Calculated properties

trigonal NiPt3O8 (P-3m1)
functional: r2SCAN+rVV10
formation energy: -0.7 eV atom⁻¹